CrHf<sub>2</sub>N<sub>3</sub> in I4/mmm, No. 139 by GGA-PBE -> magnetic moment 0.42 μB/atom
ZrGeSiO<sub>6</sub> in P2, No. 3 by mBJ -> electron effective mass 3.75 m_e
Al<sub>2</sub>GaIn<sub>2</sub>Sb<sub>5</sub> in Imm2, No. 44 by LDA -> volume 30.3 Å³/atom
AlBNSb in P3m1, No. 156, lattice fixed to that of AlBNAs by rev-vdW-DF2 (remark: doubtful) -> mean Fermi velocity 8.615 10⁵ m/s
silicon(IV) oxide in Ima2, No. 46, (100) in-plane biaxial strain of +2.25% by r²SCAN -> electron effective mass 0.62 m_e [experimental value: SiO2 (amorphous): electron mass 0.5 m_e (film, tunnelling effective mass, thermally grown thin oxide, Fowler-Nordheim tunnelling)]
CdCrAlO4 in Imma by r²SCAN -> magnetic moment 0.43 μB/atom
Ga<sub>2</sub>ScYN<sub>4</sub> in Cm, No. 8, external pressure of 3 GPa by PET-OMAD-S (machine-learned potential) -> volume 11.2 Å³/atom
NbScBa<sub>2</sub>O<sub>6</sub> in P4/mmm, No. 123, +3% strain applied along the [110] axis by r²SCAN -> mean transverse strain -0.689 %